Relaxed structures from a DFT study of B on C's site next to O on C's site in C (Fd-3m)

They can include metastable forms and reference structures, such as a clean host or a free molecule. Learned potentials proposed many of the starting structures, and made any amorphous part.

A periodic cell (BC254O, net moment 1 μB), relaxed in r2SCAN:
256
Lattice="-7.1195 7.1195 7.1195 7.1195 -7.1195 7.1195 7.1195 7.1195 -7.1195" pbc="T T T"
C 6.23 6.229 -6.23
C 5.34 7.119 -5.339
C 6.231 4.449 -4.45
C 4.451 6.23 -4.45
C 4.448 9.789 -4.448
C 5.341 5.339 -3.561
C 3.562 7.121 -3.561
C 5.339 8.899 -3.558
C 2.671 2.669 -2.669
C 4.45 4.445 -2.674
C 8.012 4.45 -2.671
C 2.673 6.23 -2.673
C 6.23 6.229 -2.67
C 4.45 8.009 -2.67
C 3.56 1.779 -1.779
C 10.676 1.774 -1.773
C 1.785 3.56 -1.777
C 5.341 3.557 -1.782
C 8.907 3.564 -1.786
C 3.561 5.332 -1.788
C 7.12 5.339 -1.781
C 5.338 7.117 -1.781
C 3.557 8.897 -1.782
C 2.67 0.89 -0.888
C 6.231 0.891 -0.89
C 9.783 0.893 -0.885
C 0.9 2.669 -0.878
C 4.45 2.669 -0.89
C 8.014 2.669 -0.894
C 2.671 4.446 -0.891
C 6.23 4.446 -0.893
C 0.889 6.23 -0.89
C 4.448 6.214 -0.904
C 2.663 8.002 -0.902
C 6.225 8.009 -0.885
C 4.446 9.786 -0.887
C 2.669 11.566 -0.885
C -0.001 0.001 0
C 3.56 0.001 0.002
C 7.12 0.003 0
C 10.679 0.002 0
C 1.785 1.781 0.007
C 5.341 1.781 -0.001
C 8.898 1.781 0.002
C 0.002 3.56 0.007
C 3.561 3.558 0.001
C 7.122 3.56 -0.003
C 1.776 5.332 -0.002
C 5.34 5.333 -0.006
C 3.555 7.09 -0.027
C 7.117 7.119 0
C 1.753 8.894 -0.025
C 5.324 8.897 0.007
C 3.558 10.667 0.007
C 2.669 -0.888 0.891
C 6.232 -0.884 0.892
C 9.79 -0.888 0.89
C 0.89 0.89 0.892
C 4.45 0.892 0.891
C 8.009 0.893 0.891
C 11.569 0.891 0.89
C -0.891 2.669 0.893
C 2.672 2.669 0.894
C 6.231 2.671 0.889
C 9.789 2.671 0.891
C 0.887 4.446 0.893
C 4.449 4.447 0.889
C 8.009 4.45 0.89
C -0.895 6.23 0.895
C 2.662 6.215 0.884
C 6.224 6.224 0.883
C 0.876 8.002 0.884
C 4.43 7.98 0.869
C 2.651 9.764 0.873
C 0.893 11.566 0.891
C 3.396 8.724 1.618
C 3.562 -1.772 1.784
C 7.134 -1.762 1.782
C 10.68 -1.779 1.78
C 1.78 0.001 1.782
C 5.341 0.006 1.781
C 8.903 0.006 1.78
C -0.001 1.779 1.782
C 3.56 1.782 1.782
C 7.119 1.783 1.78
C 10.68 1.781 1.781
C -1.783 3.558 1.783
C 1.779 3.558 1.783
C 5.34 3.56 1.779
C 8.899 3.561 1.78
C -0.009 5.332 1.783
C 3.557 5.335 1.779
C 7.117 5.34 1.778
C -1.782 7.121 1.783
C 1.751 7.09 1.776
C 5.336 7.112 1.769
C -0.003 8.897 1.778
C -1.78 10.679 1.78
C 1.785 10.667 1.78
C 0.002 12.457 1.78
C 9.791 -2.668 2.67
C 6.258 -2.638 2.682
C 0.892 -0.891 2.67
C 4.452 -0.88 2.674
C 8.018 -0.88 2.672
C -0.89 0.889 2.671
C 2.669 0.892 2.672
C 6.23 0.895 2.67
C 9.791 0.893 2.67
C 0.888 2.669 2.672
C 4.449 2.671 2.67
C 8.009 2.672 2.67
C -0.896 4.445 2.672
C 2.667 4.447 2.671
C 6.228 4.451 2.669
C -2.672 6.23 2.673
C 0.874 6.214 2.669
C 4.446 6.229 2.668
C -0.892 8.009 2.671
C 2.648 7.98 2.652
C -2.67 9.789 2.67
C 0.891 9.786 2.668
C 1.786 8.897 3.546
C 3.569 -3.491 3.603
C 7.139 -3.546 3.576
C 1.782 -1.778 3.564
C 5.347 -1.759 3.569
C 8.907 -1.774 3.561
C 0 -0.001 3.561
C 3.559 0.006 3.562
C 7.121 0.007 3.56
C 1.778 1.781 3.562
C 5.337 1.783 3.559
C 8.899 1.782 3.559
C -3.561 3.56 3.561
C -0.004 3.557 3.563
C 3.557 3.56 3.561
C 7.118 3.562 3.559
C -1.783 5.339 3.562
C 1.772 5.333 3.561
C 5.337 5.342 3.559
C -3.561 7.119 3.562
C -0.003 7.117 3.56
C 3.548 7.112 3.558
C -1.78 8.899 3.561
C -3.559 10.677 3.558
C 0.002 10.678 3.558
C 8.008 0.893 4.447
C 6.225 2.672 4.447
C 9.788 2.671 4.45
C 4.447 4.451 4.45
C 8.008 4.452 4.45
C 2.662 6.224 4.446
C 6.225 6.235 4.447
C 0.893 8.009 4.447
C -0.889 9.788 4.448
C 2.69 9.783 4.438
C 6.268 -4.417 4.49
C 8.022 -2.659 4.452
C 4.461 -2.638 4.479
C 2.67 -0.884 4.454
C 6.234 -0.879 4.456
C 0.888 0.891 4.452
C 4.449 0.895 4.451
C -0.893 2.669 4.453
C 2.667 2.671 4.453
C -2.672 4.449 4.453
C 0.885 4.446 4.452
C -4.451 6.229 4.452
C -0.892 6.229 4.452
C -2.671 8.009 4.451
C 4.416 8.005 4.456
C 7.122 -1.775 5.344
C 1.778 0.003 5.342
C 5.338 0.007 5.343
C 8.897 -0.002 5.334
C -0.005 1.78 5.344
C 3.558 1.783 5.341
C 7.111 1.782 5.333
C -1.783 3.558 5.343
C 1.775 3.56 5.344
C 5.337 3.562 5.339
C 8.896 3.559 5.339
C -3.561 5.338 5.343
C -0.002 5.339 5.342
C 3.557 5.34 5.339
C 7.117 5.343 5.338
C -5.341 7.121 5.34
C -1.78 7.119 5.342
C 1.778 7.119 5.339
C 5.331 7.122 5.338
C 0.003 8.899 5.337
C 7.134 -5.328 5.356
C 5.354 -3.546 5.36
C 3.561 -1.762 5.355
C 6.229 -6.226 6.229
C 4.452 -4.447 6.233
C 2.672 -2.666 6.233
C 6.231 -2.659 6.244
C 0.889 -0.889 6.23
C 4.45 -0.88 6.239
C 2.67 0.893 6.231
C 6.225 0.893 6.229
C 0.884 2.669 6.236
C 4.448 2.672 6.23
C 7.996 2.668 6.218
C -0.893 4.45 6.233
C 2.668 4.45 6.231
C 6.228 4.452 6.23
C -6.231 6.231 6.23
C -2.671 6.229 6.233
C 0.889 6.23 6.23
C 4.449 6.23 6.231
C 5.34 -5.339 7.121
C 3.56 -3.559 7.122
C 1.779 -1.778 7.121
C 5.339 -1.774 7.129
C 3.559 0.006 7.125
C 7.112 -0.002 7.118
C 1.78 1.781 7.119
C 5.337 1.782 7.121
C -0.008 3.564 7.129
C 3.559 3.561 7.121
C 7.117 3.559 7.118
C -5.34 5.339 7.121
C -1.778 5.341 7.123
C 1.78 5.341 7.12
C 5.338 5.34 7.12
C 4.448 -2.668 8.013
C 2.669 -0.888 8.012
C 0.893 0.893 8.005
C 4.448 0.893 8.013
C -0.903 2.663 8.031
C 2.669 2.671 8.01
C 6.228 2.671 8.01
C -2.674 4.451 8.021
C 0.891 4.454 8.013
C 4.45 4.45 8.01
C 3.558 -1.779 8.902
C 1.778 0.002 8.9
C 0.005 1.774 8.898
C 3.559 1.781 8.901
C -1.739 3.628 8.911
C 1.781 3.561 8.902
C 2.669 -2.669 9.791
C 0.889 -0.89 9.79
C -0.885 0.885 9.757
C 2.669 0.891 9.791
C 0.892 2.673 9.793
C -4.44 4.451 9.786
O -2.553 2.871 9.907
C 1.779 -1.78 10.679
C -0.004 0.003 10.672
B -1.739 1.784 10.722
C 1.78 1.781 10.681
C 0.888 0.894 11.571

A periodic cell (BC254O, charge -1), relaxed in r2SCAN:
256
Lattice="-7.1195 7.1195 7.1195 7.1195 -7.1195 7.1195 7.1195 7.1195 -7.1195" pbc="T T T"
C 7.116 5.342 -5.34
C 6.227 4.451 -4.45
C 4.45 6.232 -4.452
C 9.772 4.457 -4.428
C 7.996 6.24 -4.447
C 7.114 3.56 -3.559
C 5.338 5.34 -3.561
C 8.875 5.359 -3.559
C 3.562 7.122 -3.561
C 3.56 10.677 -3.559
C 10.52 3.708 -3.399
C 2.673 2.669 -2.669
C 6.226 2.669 -2.669
C 9.767 2.684 -2.653
C 4.449 4.447 -2.673
C 7.996 4.454 -2.664
C 2.674 6.231 -2.673
C 6.226 6.232 -2.67
C 4.449 8.011 -2.67
C 2.669 9.789 -2.669
C 3.561 1.777 -1.777
C 7.115 1.779 -1.777
C 10.669 1.784 -1.782
C 1.787 3.561 -1.777
C 5.338 3.557 -1.78
C 8.872 3.56 -1.758
C 3.561 5.334 -1.786
C 7.113 5.341 -1.778
C 5.338 7.119 -1.781
C 3.558 8.898 -1.78
C 1.778 10.678 -1.779
C 2.672 0.887 -0.886
C 6.228 0.888 -0.888
C 9.783 0.897 -0.889
C 0.901 2.668 -0.881
C 4.449 2.668 -0.888
C 7.994 2.671 -0.877
C 2.672 4.447 -0.89
C 6.225 4.447 -0.889
C 9.783 4.454 -0.88
C 4.447 6.217 -0.902
C 2.665 8.005 -0.898
C 6.228 8.009 -0.888
C 4.451 9.786 -0.886
C 2.672 11.563 -0.881
C 3.56 -0.005 0.005
C 7.119 0 0.001
C 10.678 0.005 -0.004
C 1.785 1.78 0.006
C 5.338 1.778 0.003
C 8.893 1.781 0.004
C 0 3.56 0.002
C 3.561 3.558 0.002
C 7.111 3.558 0.007
C 1.777 5.335 -0.001
C 5.339 5.334 -0.005
C 3.56 7.097 -0.022
C 1.755 8.899 -0.019
C 3.563 10.665 0.013
C 1.78 12.456 0.004
C 2.672 -0.898 0.897
C 6.234 -0.889 0.893
C 9.793 -0.886 0.887
C 13.348 -0.888 0.887
C 0.891 0.89 0.89
C 4.449 0.887 0.893
C 8.008 0.892 0.892
C 11.569 0.893 0.887
C 2.672 2.668 0.893
C 6.225 2.67 0.895
C 9.788 2.671 0.891
C 0.887 4.447 0.891
C 4.448 4.448 0.89
C 8.006 4.449 0.893
C 2.664 6.22 0.886
C 6.226 6.224 0.883
C 0.877 8.004 0.886
C 4.433 7.989 0.875
C 2.652 9.768 0.883
C 0.89 11.566 0.893
C 3.401 8.739 1.632
C 3.563 -1.793 1.795
C 7.139 -1.766 1.781
C 10.682 -1.777 1.778
C 1.778 -0.001 1.782
C 5.34 -0.002 1.782
C 8.904 0.005 1.78
C 12.458 0.003 1.777
C -0.001 1.78 1.779
C 3.56 1.779 1.782
C 7.117 1.78 1.782
C 10.679 1.782 1.779
C 1.779 3.559 1.781
C 5.337 3.56 1.782
C 8.899 3.559 1.781
C -0.009 5.333 1.782
C 3.558 5.339 1.779
C 7.12 5.338 1.78
C -1.781 7.12 1.783
C 1.752 7.098 1.781
C 5.346 7.114 1.772
C -0.005 8.899 1.78
C 1.779 10.673 1.787
C 9.795 -2.667 2.668
C 6.269 -2.65 2.671
C 4.451 -0.893 2.674
C 8.02 -0.881 2.669
C -0.894 0.894 2.669
C 2.669 0.889 2.671
C 6.229 0.89 2.671
C 9.792 0.893 2.669
C -2.671 2.67 2.67
C 0.889 2.669 2.67
C 4.448 2.67 2.67
C 8.008 2.67 2.671
C -0.895 4.445 2.67
C 2.668 4.449 2.669
C 6.228 4.451 2.67
C -2.67 6.228 2.672
C 0.874 6.217 2.669
C 4.449 6.234 2.667
C -0.893 8.009 2.671
C 2.648 7.993 2.656
C -2.669 9.79 2.67
C 0.886 9.788 2.671
C 7.146 -3.546 3.573
C 5.338 -1.783 3.56
C 8.909 -1.773 3.56
C -0.007 0.007 3.559
C 3.558 0.001 3.561
C 7.12 0.001 3.559
C -1.782 1.781 3.56
C 1.779 1.78 3.559
C 5.338 1.781 3.559
C 8.899 1.781 3.56
C -0.002 3.558 3.56
C 3.56 3.561 3.559
C 7.118 3.561 3.56
C -1.782 5.337 3.562
C 1.774 5.336 3.559
C 5.338 5.344 3.558
C -3.559 7.117 3.563
C -0.005 7.117 3.561
C 3.549 7.122 3.556
C -1.781 8.898 3.562
C 1.776 8.903 3.557
C -3.557 10.678 3.559
C 0.887 0.893 4.45
C 4.449 0.891 4.449
C 8.007 0.89 4.447
C 2.672 2.671 4.447
C 6.226 2.671 4.446
C 0.889 4.448 4.448
C 4.45 4.453 4.447
C 2.664 6.229 4.443
C 6.23 6.237 4.443
C 0.887 8.011 4.449
C 4.419 8.026 4.433
C 6.272 -4.418 4.479
C 4.433 -2.654 4.471
C 8.026 -2.66 4.45
C 2.665 -0.881 4.455
C 6.228 -0.891 4.451
C -0.891 2.669 4.45
C -2.67 4.447 4.453
C 8.01 4.451 4.45
C -4.448 6.226 4.453
C -0.892 6.228 4.452
C -2.67 8.007 4.453
C 7.134 -5.326 5.348
C 5.346 -3.551 5.346
C 7.121 -1.778 5.341
C 1.778 0.005 5.341
C 5.338 0.002 5.341
C 8.898 -0.001 5.336
C 0 1.781 5.339
C 3.562 1.781 5.337
C 7.112 1.781 5.333
C -1.78 3.558 5.342
C 1.784 3.56 5.335
C 5.339 3.563 5.337
C -3.559 5.335 5.345
C 0 5.339 5.34
C 3.559 5.344 5.335
C 7.118 5.344 5.337
C -5.338 7.119 5.34
C -1.781 7.116 5.344
C 1.777 7.122 5.338
C 5.331 7.135 5.325
C 3.56 -1.757 5.363
C 6.23 -6.222 6.222
C 4.449 -4.447 6.226
C 6.226 -2.663 6.236
C 0.888 -0.889 6.23
C 4.447 -0.877 6.243
C 8.008 -0.89 6.229
C 2.674 0.894 6.228
C 6.226 0.891 6.227
C 0.901 2.671 6.222
C 4.45 2.672 6.228
C 7.996 2.668 6.219
C -0.885 4.447 6.229
C 2.673 4.453 6.226
C 6.228 4.453 6.228
C -6.229 6.23 6.23
C -2.669 6.223 6.236
C 0.89 6.231 6.229
C 4.451 6.237 6.223
C 7.118 -7.117 7.116
C 5.338 -5.337 7.115
C 3.558 -3.559 7.121
C 1.777 -1.778 7.124
C 5.339 -1.775 7.126
C 0.002 -0.001 7.118
C 3.561 0.007 7.126
C 7.113 -0.001 7.118
C -1.781 1.78 7.123
C 1.79 1.78 7.113
C 5.338 1.782 7.119
C 0.019 3.559 7.107
C 3.562 3.562 7.117
C 7.116 3.561 7.118
C -1.776 5.332 7.128
C 1.785 5.343 7.117
C 5.338 5.344 7.115
C 6.228 -4.45 8.008
C 4.448 -2.67 8.011
C 2.672 -0.889 8.013
C 6.225 -0.89 8.012
C 0.906 0.89 8
C 4.449 0.894 8.013
C -0.851 2.669 7.99
C 2.675 2.672 8.007
C 6.227 2.671 8.009
C -2.66 4.431 8.028
C 0.901 4.453 8.006
C 4.451 4.453 8.007
C 5.337 -3.562 8.9
C 3.561 -1.781 8.901
C 1.787 -0.003 8.899
C 0.026 1.767 8.886
C 3.562 1.781 8.901
C -1.683 3.572 8.888
C 1.788 3.561 8.899
C 5.339 3.561 8.898
O -2.368 2.731 9.728
C 2.672 -2.673 9.792
C 0.901 -0.898 9.791
C -0.847 0.861 9.758
C 2.673 0.889 9.791
C 0.902 2.67 9.789
C 1.785 -1.785 10.679
C 0.015 -0.008 10.666
B -1.713 1.799 10.661
C 1.785 1.779 10.68
C 0.894 0.891 11.569
